Within vdW-DF3-opt2, Hf3CN2 in Immm is found to have a density of electronic states g(E) within roughly 0.2 eV on either side of the Fermi level of 0.260 states/eV per atom. ZnSc2 in I4/mmm, no. 139 (on the lattice of Hf2Zn) was studied in OFR2, where its density of electronic states g(E) within roughly 0.2 eV on either side of the Fermi level equals 1.295 states/eV per atom and its average Fermi velocity equals 1.944 10⁵ m/s. Within WC, Mg3Cu3In in R-3m (remark: doubtful) is found to have a density of electronic states g(E) within roughly 0.2 eV on either side of the Fermi level of 0.331 states/eV per atom. CoAu3 in P4/mmm was studied in SCAN+rVV10 (remark: not the ground state), where its density of electronic states g(E) within roughly 0.2 eV on either side of the Fermi level equals 0.333 states/eV per atom, its average Fermi velocity equals 8.066 10⁵ m/s, its spin polarization around the Fermi energy equals -14.34 % and its maximum site-projected spin moment equals 2.205 μB. In2LuBa in P4/mmm, no. 123 was studied in AM05, where its density of electronic states g(E) within roughly 0.2 eV on either side of the Fermi level equals 0.716 states/eV per atom and its average Fermi velocity equals 4.551 10⁵ m/s. Within rVV10, 1T-NbTe2 (-1.5% uniaxial strain along [1-100]) is found to have a density of electronic states g(E) within roughly 0.2 eV on either side of the Fermi level of 0.716 states/eV per atom, an average Fermi velocity of 4.135 10⁵ m/s, an energy relative to the unstrained structure of 1.559 meV/atom and a uniaxial stress (+ tensile, − compressive) of -1.238 GPa. ZnPdCuSn in I-4m2 was studied in rev-vdW-DF2, where its density of electronic states g(E) within roughly 0.2 eV on either side of the Fermi level equals 0.329 states/eV per atom and its average Fermi velocity equals 7.405 10⁵ m/s. PbGe3Si in Imm2 was studied in r2SCAN+SOC, where its density of electronic states g(E) within roughly 0.2 eV on either side of the Fermi level equals 0.064 states/eV per atom. Within optB88-vdW, W3Hf in P4/mmm, no. 123 is found to have a density of electronic states g(E) within roughly 0.2 eV on either side of the Fermi level of 0.825 states/eV per atom and an average Fermi velocity of 5.713 10⁵ m/s. WNi in P4/mmm (on the lattice of WIr) was studied in PBEsol+SOC, where its density of electronic states g(E) within roughly 0.2 eV on either side of the Fermi level equals 1.078 states/eV per atom and its maximum site-projected spin moment equals 0.000 μB. TiSeTe in P-3m1, no. 164 was studied in HSEsol, where its density of electronic states g(E) within roughly 0.2 eV on either side of the Fermi level equals 0.293 states/eV per atom. B20 NiSi (-2% biaxial strain in the (001) plane) was studied in HSE06, where its density of electronic states g(E) within roughly 0.2 eV on either side of the Fermi level equals 0.192 states/eV per atom, its energy relative to the unstrained structure equals 2.258 meV/atom and its ⟨σ_∥⟩ (tension positive) equals -2.616 GPa. Within HSE06, GaTi2N in R-3m, no. 166 (+0.75% shear strain between [1-100] and [0001]) is found to have a density of electronic states g(E) within roughly 0.2 eV on either side of the Fermi level of 0.290 states/eV per atom, an average Fermi velocity of 4.333 10⁵ m/s, an energy relative to the unstrained structure of 0.229 meV/atom and a shear component of the stress tensor of 0.760 GPa. Os3Ta in Pm-3m, no. 221 was studied in HSE06, where its density of electronic states g(E) within roughly 0.2 eV on either side of the Fermi level equals 0.814 states/eV per atom and its average Fermi velocity equals 5.736 10⁵ m/s. Within PBEsol+SOC, AuIrHf4 in P4/mmm, no. 123 is found to have a density of electronic states g(E) within roughly 0.2 eV on either side of the Fermi level of 0.511 states/eV per atom. V2In in I4/mmm (-1.5% uniaxial strain along [001]) was studied in HSE06, where its density of electronic states g(E) within roughly 0.2 eV on either side of the Fermi level equals 0.438 states/eV per atom, its average Fermi velocity equals 5.447 10⁵ m/s, its energy relative to the unstrained structure equals 2.006 meV/atom and its uniaxial stress (+ tensile, − compressive) equals -2.769 GPa. Within HSE06, Al5Pd4Ni in P4/mmm, no. 123 is found to have a density of electronic states g(E) within roughly 0.2 eV on either side of the Fermi level of 0.252 states/eV per atom. Within r2SCAN+SOC, ordered Mo0.5W0.5SiC2 in P3m1, no. 156 is found to have a density of electronic states g(E) within roughly 0.2 eV on either side of the Fermi level of 0.409 states/eV per atom. Pt3Rh in P-6m2 was studied in HSEsol, where its density of electronic states g(E) within roughly 0.2 eV on either side of the Fermi level equals 1.387 states/eV per atom and its average Fermi velocity equals 3.714 10⁵ m/s. Sn2Ir4Cu3 in P-3m1, no. 164 was studied in GGA-PBEsol, where its density of electronic states g(E) within roughly 0.2 eV on either side of the Fermi level equals 0.584 states/eV per atom, its VRH shear modulus G equals 39.17 GPa, its Young's modulus (Voigt–Reuss–Hill average) equals 111.0 GPa, its elastic stiffness coefficient c11 equals 348.3 GPa, its elastic stiffness coefficient c12 equals 180.8 GPa and its elastic stiffness coefficient c13 equals 160.6 GPa. CuV2C in R3m, no. 160 was studied in r²SCAN, where its density of electronic states g(E) within roughly 0.2 eV on either side of the Fermi level equals 0.895 states/eV per atom, its average Fermi velocity equals 2.403 10⁵ m/s, its ħω_p (directional average) equals 4.022 eV, its Drude ħω_p (ab-plane component) equals 4.053 eV, its Drude plasma frequency for light polarized along c equals 3.960 eV and its bulk resistivity × MFP, directional mean equals 8.584 10⁻¹⁶ Ω m². MgPtSi in F-43m was studied in HSE12, where its density of electronic states g(E) within roughly 0.2 eV on either side of the Fermi level equals 0.352 states/eV per atom, its average Fermi velocity equals 11.17 10⁵ m/s, its VRH shear modulus G equals 29.49 GPa, its Young's modulus (Voigt–Reuss–Hill average) equals 81.92 GPa, its elastic stiffness coefficient c11 equals 164.3 GPa and its elastic stiffness coefficient c12 equals 102.2 GPa. Within rMS-RPBEl, ZnAu2Al in P4/mmm (on the lattice of MgAu2Al) is found to have a density of electronic states g(E) within roughly 0.2 eV on either side of the Fermi level of 0.242 states/eV per atom and an average Fermi velocity of 12.69 10⁵ m/s. PdIrNb6 in I4/mmm, no. 139 was studied in r2SCAN+SOC, where its density of electronic states g(E) within roughly 0.2 eV on either side of the Fermi level equals 0.989 states/eV per atom.